DFT results

Calculations on an O atom (bonded to 1 In, 1 Ga and 1 Zn; 2.54 Å from the defect) at an O vacancy holding one H (charge +1; as H on metal; the missing O was bonded to 1 In and 2 Zn; nearest metals Zn at 2.0 Å, In at 2.1 Å, Zn at 2.3 Å, Ga at 2.8 Å and Ga at 3.0 Å) in amorphous InGaZnO4 with r2SCAN (remark: not checked against measurements; a learned potential made the glass; without the cell's charged background, about 0.2 eV higher per unit of positive charge; with the core hole its sign may differ) yield an O 1s BE shift (initial state only) vs. mean O BE of the defect-free film of 0.34 eV and an initial-state O 1s core-level binding energy shift relative to the same atom in the defect-free structure of 0.37 eV.